{"compound": "amorphous phase of In-Ga-Zn-O with 1:3:6 cation stoichiometry", "system": "O atom (bonded to 1 In and 3 Zn; 2.70 Å from the defect) at an O vacancy holding one H (charge -1; as H on metal; the missing O was bonded to 3 In and 1 Zn; nearest metals In at 2.1 Å, Zn at 2.3 Å, In at 2.4 Å, In at 2.4 Å and In at 3.1 Å)", "method": "DFT-r2SCAN", "remark": "not checked against measurements; a learned potential made the glass; it may ionize in a larger cell; metals trap two of the electrons, and in HSE06 such forms are almost never as stable as charge +1; without the cell's charged background, about 0.2 eV higher per unit of positive charge; with the core hole its sign may differ", "initial-state ΔBE(O 1s) vs. the O mean in the defect-free film [eV]": 0.21, "O 1s BE shift (initial state only, same atom, defective minus pristine) [eV]": -0.07}
{"compound": "amorphous Ga-Zn oxide (Ga:Zn = 1:2)", "system": "O atom (neighbours Ga at 1.86 Å (which has 4 O), Zn at 1.93 Å (4 O), Zn at 2.10 Å (4 O), Ga at 2.14 Å (3 O); 2.77 Å from the defect) at an O vacancy holding one H (charge -1; as H on metal; the missing O was bonded to 3 Ga; nearest metals Ga at 1.5 Å, Ga at 1.9 Å, Ga at 2.0 Å, Zn at 2.5 Å and Zn at 3.4 Å)", "method": "DFT-r2SCAN", "remark": "not checked against measurements; a learned potential made the glass; it may ionize in a larger cell; metals trap two of the electrons, and in HSE06 such forms are almost never as stable as charge +1; without the cell's charged background, about 0.2 eV higher per unit of positive charge; with the core hole its sign may differ", "initial-state ΔBE(O 1s) vs. the O mean in the defect-free film [eV]": -0.31, "O 1s BE shift (initial state only, same atom, defective minus pristine) [eV]": -0.49}
{"compound": "a-InGaO (In:Ga = 1:1)", "system": "O atom (bonded to 2 In and 2 Ga; 2.85 Å from the defect) at interstitial H (charge -1; as H on metal; nearest metals Ga at 1.5 Å, In at 2.0 Å, In at 2.8 Å, Ga at 3.1 Å and In at 3.5 Å)", "method": "DFT-r2SCAN", "remark": "not checked against measurements; a learned potential made the glass; usually not the lowest form at this charge; without the cell's charged background, about 0.2 eV higher per unit of positive charge; with the core hole its sign may differ", "initial-state ΔBE(O 1s) vs. the O mean in the defect-free film [eV]": 0.18, "O 1s BE shift (initial state only, same atom, defective minus pristine) [eV]": 0.23}
{"compound": "a-GaZnO (Ga:Zn = 2:1)", "system": "O atom (bonded to 3 Ga; 2.71 Å from the defect) at an O vacancy holding two H (charge 0; as two H on metals; the missing O was bonded to 2 Ga and 1 Zn; nearest metals Ga at 1.7 Å, Ga at 1.9 Å, Zn at 2.0 Å, Zn at 3.0 Å and Ga at 3.1 Å)", "method": "DFT-r2SCAN", "remark": "not checked against measurements; a learned potential made the glass; with the core hole its sign may differ", "initial-state ΔBE(O 1s) vs. the O mean in the defect-free film [eV]": 0.06, "O 1s BE shift (initial state only, same atom, defective minus pristine) [eV]": -0.03}
{"compound": "a-InGaO (In:Ga = 2:1)", "system": "O atom (bonded to 4 In; 3.75 Å from the defect) at interstitial H (charge +1; as a hydroxyl; nearest metals In at 2.5 Å, Ga at 2.6 Å, In at 2.6 Å, Ga at 2.8 Å and In at 2.8 Å)", "method": "DFT-r2SCAN", "remark": "not checked against measurements; a learned potential made the glass; without the cell's charged background, about 0.2 eV higher per unit of positive charge; with the core hole its sign may differ", "initial-state ΔBE(O 1s) vs. the O mean in the defect-free film [eV]": 0.36, "O 1s BE shift (initial state only, same atom, defective minus pristine) [eV]": 0.20}
{"compound": "a-InZnO (In:Zn = 1:5)", "system": "O atom (of a hydroxyl; neighbours Zn at 1.99 Å (which has 4 O), Zn at 2.07 Å (4 O), In at 2.17 Å (5 O); H at 1.022 Å; 1.02 Å from the defect) at interstitial H (charge +1; as a hydroxyl; nearest metals Zn at 2.4 Å, Zn at 2.5 Å, Zn at 2.5 Å, Zn at 2.6 Å and In at 2.7 Å)", "method": "DFT-r2SCAN", "remark": "not checked against measurements; a learned potential made the glass; without the cell's charged background, about 0.2 eV higher per unit of positive charge; with the core hole its sign may differ", "initial-state ΔBE(O 1s) vs. the O mean in the defect-free film [eV]": 0.78, "O 1s BE shift (initial state only, same atom, defective minus pristine) [eV]": 0.78}
{"compound": "amorphous In-Ga-Zn oxide (In:Ga:Zn = 1:4:1)", "system": "O atom (bonded to 3 Ga; 3.02 Å from the defect) at an O vacancy holding one H (charge -1; as H on metal; the missing O was bonded to 3 Ga; nearest metals Ga at 1.5 Å, Ga at 2.1 Å, Ga at 2.4 Å, Ga at 3.7 Å and Ga at 3.8 Å)", "method": "DFT-r2SCAN", "remark": "not checked against measurements; a learned potential made the glass; metals trap two of the electrons, and in HSE06 such forms are almost never as stable as charge +1; without the cell's charged background, about 0.2 eV higher per unit of positive charge; with the core hole its sign may differ", "initial-state ΔBE(O 1s) vs. the O mean in the defect-free film [eV]": -0.20, "O 1s BE shift (initial state only, same atom, defective minus pristine) [eV]": 0.15}
{"compound": "a-InZnO (In:Zn = 2:1)", "system": "O atom (bonded to 4 In; to 3 In without the defect; 3.67 Å from the defect) at an O vacancy holding one H (charge -1; as H on metal; the missing O was bonded to 2 In and 2 Zn; nearest metals Zn at 2.1 Å, Zn at 2.2 Å, In at 2.5 Å, In at 2.5 Å and In at 3.2 Å)", "method": "DFT-r2SCAN", "remark": "not checked against measurements; a learned potential made the glass; the structure isn't a minimum in HSE06; it may ionize in a larger cell; metals trap two of the electrons, and in HSE06 such forms are almost never as stable as charge +1; includes a lasting rearrangement of the glass; without the cell's charged background, about 0.2 eV higher per unit of positive charge; with the core hole its sign may differ", "initial-state ΔBE(O 1s) vs. the O mean in the defect-free film [eV]": 0.12, "O 1s BE shift (initial state only, same atom, defective minus pristine) [eV]": -0.09}
{"compound": "amorphous phase of In-Ga-Zn-O with 3:1:1 cation stoichiometry", "system": "O atom (bonded to 1 Ga and 2 Zn; 3.15 Å from the defect) at an O vacancy holding one H (charge -1; as H on metal; the missing O was bonded to 2 In and 2 Zn; nearest metals Zn at 1.8 Å, Zn at 1.9 Å, In at 2.1 Å, In at 2.6 Å and Zn at 3.7 Å)", "method": "DFT-r2SCAN", "remark": "not checked against measurements; a learned potential made the glass; it may ionize in a larger cell; metals trap two of the electrons, and in HSE06 such forms are almost never as stable as charge +1; without the cell's charged background, about 0.2 eV higher per unit of positive charge; with the core hole its sign may differ", "initial-state ΔBE(O 1s) vs. the O mean in the defect-free film [eV]": -0.14, "O 1s BE shift (initial state only, same atom, defective minus pristine) [eV]": 0.23}
{"compound": "InGaZnO4 (amorphous, quench rate = 270 K/ps)", "system": "O atom (bonded to 2 Ga and 1 Zn; 2.64 Å from the defect) at an O vacancy with one H 2.1 Å away (charge -1; as H on metal; the missing O was bonded to 1 Ga and 3 Zn; the metals nearest to the vacant site are Ga at 1.7 Å, Zn at 1.8 Å, Zn at 2.0 Å, Zn at 2.6 Å and Zn at 2.7 Å)", "method": "DFT-r2SCAN", "remark": "not checked against measurements; a learned potential made the glass; it may ionize in a larger cell; metals trap two of the electrons, and in HSE06 such forms are almost never as stable as charge +1; includes a lasting rearrangement of the glass; without the cell's charged background, about 0.2 eV higher per unit of positive charge; with the core hole its sign may differ", "initial-state ΔBE(O 1s) vs. the O mean in the defect-free film [eV]": -0.39, "O 1s BE shift (initial state only, same atom, defective minus pristine) [eV]": -0.46}
{"compound": "a-GaZnO (Ga:Zn = 1:1)", "system": "O atom (bonded to 1 Ga and 2 Zn; 3.03 Å from the defect) at an O vacancy (charge 0; the missing O was bonded to 2 Ga and 1 Zn; nearest metals Ga at 1.5 Å, Ga at 1.6 Å, Zn at 2.3 Å, Zn at 3.3 Å and Ga at 3.6 Å)", "method": "DFT-r2SCAN", "remark": "not checked against measurements; a learned potential made the glass; with the core hole its sign may differ", "initial-state ΔBE(O 1s) vs. the O mean in the defect-free film [eV]": -0.23, "O 1s BE shift (initial state only, same atom, defective minus pristine) [eV]": -0.15}
{"compound": "amorphous In-Ga oxide (In:Ga = 1:2)", "system": "O atom (bonded to 1 In and 2 Ga; 2.84 Å from the defect) at an O vacancy with one H 2.7 Å away (charge -1; as H on metal; the missing O was bonded to 1 In and 2 Ga; the metals nearest to the vacant site are Ga at 0.8 Å, In at 2.3 Å, Ga at 2.8 Å, Ga at 3.2 Å and Ga at 3.5 Å)", "method": "DFT-r2SCAN", "remark": "not checked against measurements; a learned potential made the glass; metals trap two of the electrons, and in HSE06 such forms are almost never as stable as charge +1; without the cell's charged background, about 0.2 eV higher per unit of positive charge; with the core hole its sign may differ", "initial-state ΔBE(O 1s) vs. the O mean in the defect-free film [eV]": 0.46, "O 1s BE shift (initial state only, same atom, defective minus pristine) [eV]": 0.13}
{"compound": "a-GaZnO (Ga:Zn = 5:1)", "system": "O atom (bonded to 2 Ga and 1 Zn; 2.80 Å from the defect) (the higher in shift of 2 such) at interstitial H (charge -1; as H on metal; nearest metals Zn at 1.6 Å, Ga at 1.8 Å, Ga at 2.7 Å, Ga at 2.8 Å and Ga at 2.8 Å)", "method": "DFT-r2SCAN", "remark": "not checked against measurements; a learned potential made the glass; usually not the lowest form at this charge; without the cell's charged background, about 0.2 eV higher per unit of positive charge; with the core hole its sign may differ", "initial-state ΔBE(O 1s) vs. the O mean in the defect-free film [eV]": 0.23, "O 1s BE shift (initial state only, same atom, defective minus pristine) [eV]": 0.08}
{"compound": "amorphous phase of In-Ga-Zn-O with 4:1:1 cation stoichiometry", "system": "O atom (bonded to 1 In and 2 Zn; 3.40 Å from the defect) at an O vacancy (charge 0; the missing O was bonded to 2 In and 1 Ga; nearest metals In at 1.3 Å, In at 1.9 Å, Ga at 2.6 Å, Zn at 3.1 Å and In at 3.9 Å)", "method": "DFT-r2SCAN", "remark": "not checked against measurements; a learned potential made the glass; with the core hole its sign may differ", "initial-state ΔBE(O 1s) vs. the O mean in the defect-free film [eV]": -0.68, "O 1s BE shift (initial state only, same atom, defective minus pristine) [eV]": 0.11}
{"compound": "amorphous In-Ga-Zn oxide (In:Ga:Zn = 10:1:1)", "system": "O atom (bonded to 3 In and 1 Ga; 3.68 Å from the defect) at an O vacancy (charge +2; the missing O was bonded to 2 In and 1 Zn; nearest metals Zn at 2.2 Å, In at 2.3 Å, In at 2.9 Å, Ga at 3.0 Å and In at 3.6 Å)", "method": "DFT-r2SCAN", "remark": "not checked against measurements; a learned potential made the glass; without the cell's charged background, about 0.2 eV higher per unit of positive charge; with the core hole its sign may differ", "initial-state ΔBE(O 1s) vs. the O mean in the defect-free film [eV]": -0.40, "O 1s BE shift (initial state only, same atom, defective minus pristine) [eV]": 0.09}
{"compound": "a-InGaO (In:Ga = 3:1)", "system": "interstitial H (charge -1; with two electrons trapped on metals)", "method": "DFT-r2SCAN", "remark": "not checked against measurements; a learned potential made the glass; without the cell's charged background, about 0.2 eV higher per unit of positive charge; with the core hole its sign may differ; most sites may ionize in a larger cell; some sites aren't minima in HSE06; some sites include a lasting rearrangement of the glass; most sites are probably less stable than at charge +1", "initial-state O 1s binding energy shift (averaged over non-hydroxyl O within 4 Å of the defect, relative to the same atoms in the defect-free structure, mean of 32 sites) [eV]": -0.04, "initial-state ΔE_B(O 1s) (mean for non-hydroxyl O within 4 Å of the defect, referenced to the same atoms in the defect-free cell, lowest of 32 sites) [eV]": -0.29, "initial-state O 1s binding energy shift (averaged over non-hydroxyl O within 4 Å of the defect, relative to the same atoms in the defect-free structure, maximum of 32 sites) [eV]": 0.18}
{"compound": "amorphous phase of In-Ga-Zn-O with 2:3:1 cation stoichiometry", "system": "O atom (bonded to 2 Ga and 1 Zn; 2.14 Å from the defect) at interstitial H (charge -1; as a hydroxyl; nearest metals Zn at 2.4 Å, Zn at 2.5 Å, In at 2.6 Å, Ga at 2.9 Å and Ga at 3.3 Å)", "method": "DFT-r2SCAN", "remark": "not checked against measurements; a learned potential made the glass; metals trap two of the electrons, and in HSE06 such forms are almost never as stable as charge +1; includes a lasting rearrangement of the glass; without the cell's charged background, about 0.2 eV higher per unit of positive charge; with the core hole its sign may differ", "initial-state ΔBE(O 1s) vs. the O mean in the defect-free film [eV]": 0.56, "O 1s BE shift (initial state only, same atom, defective minus pristine) [eV]": 0.02}
{"compound": "a-InZnO (In:Zn = 1:2)", "system": "O atom (bonded to 4 Zn; 3.06 Å from the defect) at an O vacancy holding two H (charge 0; as two H on metals; the missing O was bonded to 1 In and 3 Zn; nearest metals Zn at 1.9 Å, Zn at 2.0 Å, In at 2.1 Å, Zn at 2.7 Å and Zn at 2.9 Å)", "method": "DFT-r2SCAN", "remark": "not checked against measurements; a learned potential made the glass; with the core hole its sign may differ", "initial-state ΔBE(O 1s) vs. the O mean in the defect-free film [eV]": 0.42, "O 1s BE shift (initial state only, same atom, defective minus pristine) [eV]": 0.04}
{"compound": "a-InZnO (In:Zn = 1:3)", "system": "O atom (bonded to 2 In and 2 Zn; 3.39 Å from the defect) at an O vacancy (charge 0; the missing O was bonded to 2 In and 2 Zn; nearest metals In at 1.5 Å, In at 2.0 Å, Zn at 2.5 Å, Zn at 2.9 Å and Zn at 3.0 Å)", "method": "DFT-r2SCAN", "remark": "not checked against measurements; a learned potential made the glass; includes a lasting rearrangement of the glass; with the core hole its sign may differ", "initial-state ΔBE(O 1s) vs. the O mean in the defect-free film [eV]": 0.43, "O 1s BE shift (initial state only, same atom, defective minus pristine) [eV]": 0.00}
{"compound": "amorphous phase of In-Ga-Zn-O with 1:2:1 cation stoichiometry", "system": "O atom (bonded to 1 In, 2 Ga and 1 Zn; 3.20 Å from the defect) at interstitial H (charge +1; as a hydroxyl; nearest metals Zn at 2.2 Å, Zn at 2.6 Å, Ga at 2.7 Å, Ga at 2.8 Å and In at 2.9 Å)", "method": "DFT-r2SCAN", "remark": "not checked against measurements; a learned potential made the glass; without the cell's charged background, about 0.2 eV higher per unit of positive charge; with the core hole its sign may differ", "initial-state ΔBE(O 1s) vs. the O mean in the defect-free film [eV]": 0.59, "O 1s BE shift (initial state only, same atom, defective minus pristine) [eV]": 0.07}
{"compound": "amorphous phase of In-Ga-Zn-O with 2:1:3 cation stoichiometry", "system": "O atom (neighbours Ga at 1.92 Å (which has 4 O), In at 2.19 Å (6 O), In at 2.21 Å (5 O), In at 2.43 Å (6 O); 2.69 Å from the defect) at an O vacancy (charge +2; the missing O was bonded to 3 In and 1 Zn; nearest metals In at 2.2 Å, Zn at 2.4 Å, In at 2.4 Å, In at 2.5 Å and Zn at 2.8 Å)", "method": "DFT-r2SCAN", "remark": "not checked against measurements; a learned potential made the glass; without the cell's charged background, about 0.2 eV higher per unit of positive charge; with the core hole its sign may differ", "initial-state ΔBE(O 1s) vs. the O mean in the defect-free film [eV]": 0.83, "O 1s BE shift (initial state only, same atom, defective minus pristine) [eV]": 0.78}
{"compound": "amorphous In-Ga-Zn oxide (In:Ga:Zn = 3:1:2)", "system": "O atom (bonded to 1 In and 3 Zn; 3.90 Å from the defect) at interstitial H (charge -1; as a hydroxyl; nearest metals Ga at 2.3 Å, Zn at 2.6 Å, In at 2.7 Å, Ga at 2.8 Å and In at 2.8 Å)", "method": "DFT-r2SCAN", "remark": "not checked against measurements; a learned potential made the glass; it may ionize in a larger cell; metals trap two of the electrons, and in HSE06 such forms are almost never as stable as charge +1; without the cell's charged background, about 0.2 eV higher per unit of positive charge; with the core hole its sign may differ", "initial-state ΔBE(O 1s) vs. the O mean in the defect-free film [eV]": 0.15, "O 1s BE shift (initial state only, same atom, defective minus pristine) [eV]": 0.02}
{"compound": "amorphous In-Ga-Zn oxide (In:Ga:Zn = 1:3:2)", "system": "O atom (bonded to 1 Ga and 2 Zn; to 1 Ga and 3 Zn without the defect; 3.08 Å from the defect) at an O vacancy with one H 3.6 Å away (charge -1; as H on metal; the missing O was bonded to 1 Ga and 3 Zn; the metals nearest to the vacant site are Zn at 1.2 Å, Ga at 1.6 Å, Zn at 2.4 Å, Ga at 3.0 Å and Ga at 3.5 Å)", "method": "DFT-r2SCAN", "remark": "not checked against measurements; a learned potential made the glass; metals trap two of the electrons, and in HSE06 such forms are almost never as stable as charge +1; without the cell's charged background, about 0.2 eV higher per unit of positive charge; with the core hole its sign may differ", "initial-state ΔBE(O 1s) vs. the O mean in the defect-free film [eV]": -0.12, "O 1s BE shift (initial state only, same atom, defective minus pristine) [eV]": -0.37}
{"compound": "amorphous phase of In-Ga-Zn-O with 3:2:1 cation stoichiometry", "system": "O atom (bonded to 1 Ga and 3 Zn; 2.98 Å from the defect) at interstitial H (charge +1; as a hydroxyl; nearest metals Ga at 2.4 Å, Zn at 2.5 Å, Ga at 2.8 Å, Zn at 2.9 Å and Ga at 3.1 Å)", "method": "DFT-r2SCAN", "remark": "not checked against measurements; a learned potential made the glass; without the cell's charged background, about 0.2 eV higher per unit of positive charge; with the core hole its sign may differ", "initial-state ΔBE(O 1s) vs. the O mean in the defect-free film [eV]": -0.01, "O 1s BE shift (initial state only, same atom, defective minus pristine) [eV]": 0.00}
{"compound": "amorphous form of In2O3", "system": "O atom (bonded to 4 In; 3.93 Å from the defect) at interstitial H (charge +1; as a hydroxyl; nearest metals In at 2.6 Å, In at 2.7 Å, In at 3.1 Å, In at 3.3 Å and In at 3.4 Å)", "method": "DFT-r2SCAN", "remark": "not checked against measurements; a learned potential made the glass; includes a lasting rearrangement of the glass; without the cell's charged background, about 0.2 eV higher per unit of positive charge; with the core hole its sign may differ", "initial-state ΔBE(O 1s) vs. the O mean in the defect-free film [eV]": -0.11, "O 1s BE shift (initial state only, same atom, defective minus pristine) [eV]": -0.09}
{"compound": "a-InGaO (In:Ga = 1:5)", "system": "O atom (bonded to 2 In and 1 Ga; 3.66 Å from the defect) at interstitial H (charge -1; as a hydroxyl; nearest metals Ga at 2.3 Å, Ga at 2.6 Å, In at 2.7 Å, Ga at 2.8 Å and Ga at 3.1 Å)", "method": "DFT-r2SCAN", "remark": "not checked against measurements; a learned potential made the glass; metals trap two of the electrons, and in HSE06 such forms are almost never as stable as charge +1; without the cell's charged background, about 0.2 eV higher per unit of positive charge; with the core hole its sign may differ", "initial-state ΔBE(O 1s) vs. the O mean in the defect-free film [eV]": -0.51, "O 1s BE shift (initial state only, same atom, defective minus pristine) [eV]": 0.14}
{"compound": "a-InZnO (In:Zn = 1:1)", "system": "O atom (bonded to 2 In and 2 Zn; 3.61 Å from the defect) at interstitial H (charge +1; as a hydroxyl; nearest metals In at 2.6 Å, Zn at 2.6 Å, In at 2.6 Å, In at 2.7 Å and In at 3.2 Å)", "method": "DFT-r2SCAN", "remark": "not checked against measurements; a learned potential made the glass; without the cell's charged background, about 0.2 eV higher per unit of positive charge; with the core hole its sign may differ", "initial-state ΔBE(O 1s) vs. the O mean in the defect-free film [eV]": -0.14, "O 1s BE shift (initial state only, same atom, defective minus pristine) [eV]": 0.41}